Computed values

PBE run on chalcopyrite MgSnAs2, (110) surface plane, 8.7 Å slab finished: mean distance to the closest neighbouring atom = 2.606 Å, vertical distance between the film's topmost and bottommost nuclei = 7.251 Å, min. internuclear distance = 2.533 Å